{"compound": "O2 on the clean rutile GeO2(110) surface", "system": "adsorbed as the whole molecule, 0.93 per square nanometre", "method": "HSE06-D3//r2SCAN+rVV10", "remark": "not checked against measurements; depends on the slab's thickness", "adsorption energy, negative when adsorption is favourable [eV]": -0.19}
{"compound": "anatase-type TiO2 with Ti-site co-doping by 2 Ga and 1 Mo per 16 formula units", "system": "stress-free, lowest-energy arrangement identified", "method": "LDA", "remark": "the same calculation in r2SCAN+rVV10 missed its lab check; these methods wrongly put other TiO2 phases below rutile", "total energy with respect to the rutile phase [meV per formula unit]": 6.9}
{"compound": "gaseous Si(NMe2)3(OH)", "system": "name: tris(dimethylamino)(hydroxy)silane", "method": "G0W0@ωB97X-D3(BJ)//ωB97X-D3(BJ)", "remark": "not checked against measurements", "binding energy of the occupied level numbered 17 from the HOMO, degenerate sets counted once [eV]": 20.1, "binding energy of the occupied level numbered 18 from the HOMO, degenerate sets counted once [eV]": 21.1, "binding energy of the occupied level numbered 19 from the HOMO, degenerate sets counted once [eV]": 22.8, "binding energy of the occupied level numbered 20 from the HOMO, degenerate sets counted once [eV]": 27.3, "binding energy of the occupied level numbered 21 from the HOMO, degenerate sets counted once [eV]": 27.9, "binding energy of the occupied level numbered 22 from the HOMO, degenerate sets counted once [eV]": 30.9}
{"compound": "aqueous cleavage of the Si-N bond of the silicon-rich nitride cluster model Si(SiH3)3-NHSiH3 by HF", "system": "extra explicit waters: 3, etchant: 1 M, mechanism: associative", "method": "ωB97M-V/SMD//B3LYP-D4", "remark": "this method missed its lab check", "ΔG(separated reactants → reactant complex) at 25 °C [kJ mol⁻¹]": 28.8, "Gibbs free energy of the first transition state (Si-F bond formation) relative to the separated reactants at 25 °C [kJ mol⁻¹]": 56.9, "Gibbs free energy of the intermediate (adduct) relative to the separated reactants at 25 °C [kJ mol⁻¹]": 1.5, "Gibbs free energy of the product complex relative to the separated reactants at 25 °C [kJ mol⁻¹]": -9.1}
{"compound": "zinc-blende SiGe", "system": "nearest-neighbor Sb_Si–P_Ge pair, an ordered alloy, charge +1, spin 1/2, about C3v symmetry, nucleus: Ge with 4 Si at 2.39 to 2.40 Å, 8.19 Å from the atom with the most spin, mean of 3 alike", "method": "DD-PBE0 on HSE06 geometries", "remark": "the isotropic part lacks core polarization", "isotropic component of the germanium-73 hyperfine tensor [MHz]": -12.8, "⁷³Ge anisotropic hf coupling A_aniso (A∥ = A_iso + 2A_aniso) [MHz]": -0.53}
{"compound": "wurtzite-type AlN with magnesium substituted on 16.7% and titanium on 16.7% of the cation sites", "system": "(0001) thin film, in-plane biaxial strain -2%, one Al32Mg8Ti8N48 quasirandom supercell, homogeneous ferroelectric switching along the path through the planar h-BN-like configuration", "method": "r2SCAN+rVV10", "mean displacement of the anion sublattice relative to the cation sublattice [angstrom]": 1.232, "average effective charge carried by an anion during switching [e]": -2.94}
{"compound": "hexagonal molybdenum ditelluride", "system": "point defect Ti_i", "method": "DD-RSH-CAM", "remark": "a lower state may be missing; a charge may not be stable; this method missed its lab check", "maximum stable charge state, q_max [e]": 2, "lower limit of the stable charge states [e]": -2}
{"compound": "an O vacancy with added H near the interface of SiO2 on Si(001)", "system": "5.3 Å into the amorphous SiO2 from interface 1", "method": "HSE06", "remark": "one site in one model", "total spin moment in charge state -1 [Bohr magnetons]": 0.00, "nearest-neighbor distance of the H atom, to Si, charge state -1 [angstrom]": 1.572, "net atomic charge on the H atom from IAO population analysis, charge state -1 [e]": -0.32}
{"compound": "gaseous Sn(OH)(Me-amd)", "system": "name: (N,N'-dimethylacetamidinato)(hydroxo)tin", "method": "binary-encounter-Bethe (BEB) theory on G0W0 levels//ωB97X-D3(BJ)", "remark": "this method missed its lab check", "total electron-impact ionization cross section at the peak [Å²]": 21.9}
{"compound": "InP(110) (clean surface)", "system": "N atom (in C2H6N; bonded to 2 C, and to P of the surface) of reacted Sn(NMe2)4 (split into C6H18N3Sn (on In) and C2H6N (on P)), surface coverage 0.68 nm⁻²", "method": "PBEsol ΔSCF on r2SCAN+rVV10 geometries", "remark": "not checked against measurements; other products may be lower", "nitrogen 1s binding energy minus that of nitrogen bonded to 2 carbon atoms and one tin atom in gaseous Sn(NMe2)4 [eV]": 0.31}
{"compound": "bare Rh(111) substrate", "system": "ordered monolayer of the phosphonic acid C4H11O3P (R-PO(OH)2 → RPO3* + H2, R = butyl), surface density 4.02 molecules per nm², 1 in each cell", "method": "optB88-vdW on rev-vdW-DF2 geometries", "remark": "not checked against measurements", "reaction energy per molecule relative to the uncoated surface and gas-phase molecules (negative = favorable) [eV]": -1.31}
{"compound": "decomposition of AlH(CH3)2* to Al(CH3)2* + H* over aluminum-terminated Al3Ti(110) with preadsorbed bromine (8.6 atoms/nm²)", "system": "lateral cell area: 1.4 nm²", "method": "rev-vdW-DF2", "remark": "the layer has a lower arrangement that the search missed; the surface itself rearranges; counts from the reactant's rearranged layer; may include a further rebuilding of the surface; a lower path, on which other bonds change too, may exist", "Al-H bond length in the transition state (breaking bond) [angstrom]": 2.43, "magnitude of the TS imaginary frequency with the slab atoms held fixed [cm⁻¹]": 102, "transition-state net Bader charge of the adsorbate [e]": -0.04, "zero-point energy contribution to the forward activation barrier [eV]": -0.04}
{"compound": "Mo interstitial in a-Ge2As3Se5", "system": "q = +1 e, averaged over the simulation cells", "method": "r²SCAN", "remark": "a learned potential made the glass; the guest binds to a flaw of the glass in some cells", "Bader charge on the molybdenum (Mo) atom before migration [e]": 1.09, "initial-state total magnetic moment for migration [Bohr magnetons]": 2, "Mo nearest-neighbor distance before migration [angstrom]": 2.53, "glass strain energy at the initial minimum of the migration path [eV]": 2.49}
{"compound": "alpha-quartz silica", "system": "nearest-neighbor Ge_Si–C_Si pair, net spin moment: 1 μB for charge +1, 0 μB for charge 0", "method": "HSE06", "remark": "one vibration describes it poorly; from an extrapolated curve; such values missed their lab check", "Huang–Rhys S of the final charge state +1 after a vertical transition at the geometry of charge state 0": 67}
{"compound": "surface step NH3* + O* → NH2* + OH* on the Al-terminated (110) surface of D0_23 ZrAl3", "method": "r2SCAN+rVV10//rev-vdW-DF2", "remark": "not checked against measurements", "ΔEr (each adsorbed species calculated separately) [eV]": -0.49}
{"compound": "bare tetragonal SrTiO3(001), TiO2-ended", "system": "ordered monolayer of the phosphonic acid C6H7O3P (R-PO(OH)2 → RPO3H* + H*, R = phenyl, H* on a surface anion), surface density 4.95 molecules per nm², 3 in each cell", "method": "r2SCAN+rVV10 on rev-vdW-DF2 geometries", "remark": "this kind of calculation missed its lab check; such changes were mostly too negative; not every molecule is bonded to the surface; protons moved, so the layer isn't quite the equation's product", "Φ_coated − Φ_uncoated (step in E_vac at zero band bending) [eV]": -1.04}
{"compound": "aqueous-phase [Sc(C6H4O2)2(H2O)2]−", "system": "distorted octahedral, singlet, ligand bound by 4 phenolic O; ligand, in any protonation state: catecholate", "method": "B3LYP-D4/C-PCM with no outer waters", "O–H distance for the bond involving the most positive hydrogen atom [angstrom]": 0.971, "vibrational zero-point energy [kJ mol⁻¹]": 578.1, "coordination number of Sc": 6}
{"compound": "the reaction SiCl4* → SiCl3* + Cl* on Si-terminated tetragonal WSi2(112) precovered with 12.1 O per nm²", "system": "1.24 nm² cell", "method": "r2SCAN+rVV10//rev-vdW-DF2", "remark": "the same calculation in rev-vdW-DF2 missed its lab check on clean surfaces' barriers; the surface itself rearranges; the barrier may be too high, as the path starts above the reactants' lowest state; the layer rearranges into a higher form than its reference, and a lower one may exist; may include a further rebuilding of the surface; the barrier may be too low, as DFT didn't follow the whole path", "reaction barrier measured from the adsorbed reactant [eV]": 2.12}
{"compound": "H_i point defect near the interface of a-Al2O3 on a-SiO2", "system": "3.6 Å inside a-SiO2 from interface 1, coordinated by 1 O (q = +1) or 1 Si (q = -1), EF = EV of a-Al2O3, H2 molecule reference", "method": "HSE06", "remark": "one site in one model; not checked against measurements", "E_f (q = 0) [eV]": 2.29}
{"compound": "fluorinated monoclinic ZrO2(-111), with 18.0 F per nm²", "system": "recoil ejection of F from the surface, kick 25° from the outward normal at a random open azimuth to the F atom, which has 1 F-Zr bond to the surface and is outermost, 1.33 nm² cell at 0 K", "method": "r2SCAN molecular dynamics", "remark": "not checked against measurements; a weaker kick sends it skimming sideways, and might free it in the end", "minimum recoil energy for ejection [eV]": 8.38, "minimum recoil energy for ejection over the removal energy at frozen geometry": 1.27}
{"compound": "4H-silicon carbide", "system": "nearest-neighbor N_i–C_i pair, ground-state structure at each charge state q", "method": "DD-r2SCAN", "remark": "not checked against measurements", "ε(+/−) − Ev [eV]": 2.77, "dε(+1/-1)/dP, referenced to the VBM [meV/GPa]": 4, "linear pressure coefficient of E_CBM − ε(+1/-1) [meV/GPa]": -1}
{"compound": "In2O3 (Ia-3) doped with iodine to 4.8×10²⁰ cm⁻³ (1.04% of the oxygen sites)", "system": "neutral dopants in a periodic supercell, undoped r2SCAN lattice parameters, without SOC", "method": "TASK on r2SCAN geometries", "remark": "not checked against measurements", "calculated centroid of the lowest in-gap impurity band above the VBM [eV]": 0.07, "calculated lower band edge of the lowest impurity band inside the band gap above the valence-band top [eV]": 0.06, "calculated lowest gap impurity band, upper edge above the VBM [eV]": 0.090, "occupancy of the lowest in-gap impurity band [%]": 100, "I site-projected fraction of the lowest impurity band in the gap [%]": 16, "weight on I neighbor sites of the lowest-lying impurity band in the gap [%]": 3}
{"compound": "H-terminated Si(110) (apart from the reaction site)", "system": "band of the rock of CH3 bonded to Ga (mixed with the rock of CH3 bonded to Si; the highest in wavenumber of 3 such; one mode per cell) at the reacting site after the step Ga(CH3)3(g) → Ga(CH3)2* + CH3* (at two bonded surface atoms (bare Si and bare Si)), A_cell = 1.3 nm²", "method": "r2SCAN+rVV10", "remark": "not checked against measurements; the product may have lower forms", "per-cell infrared absorption intensity for light polarized normal to the surface [km/mol]": 25}
{"compound": "H-covered Ge(110) with one adatom bound to each topmost Ge", "system": "etch step (*Ge)(*GeH)2GeBr + HF(g) → (*Ge)(*GeH)GeBrF + *GeH2 (HF breaking the Ge-Ge chain bond), 1.36 nm² slab model", "method": "transition-state theory on r2SCAN+rVV10", "remark": "this method missed its lab check on barriers", "base-10 logarithm of the reaction rate in s⁻¹ per unoccupied site, starting from the gaseous reactant at 1 Torr and 25 °C": -31.4, "base-10 logarithm of the reaction rate in s⁻¹ per unoccupied site, starting from the gaseous reactant at 1 Torr and 250 °C": -16.6, "base-10 logarithm of the reaction rate in s⁻¹ per unoccupied site, starting from the gaseous reactant at 1 Torr and 600 °C": -8.5, "decadic logarithm of the barrier-crossing rate constant in s⁻¹ from the adsorbed state at 25 °C": -26.6, "decadic logarithm of the barrier-crossing rate constant in s⁻¹ from the adsorbed state at 250 °C": -10.0, "decadic logarithm of the barrier-crossing rate constant in s⁻¹ from the adsorbed state at 600 °C": -1.2}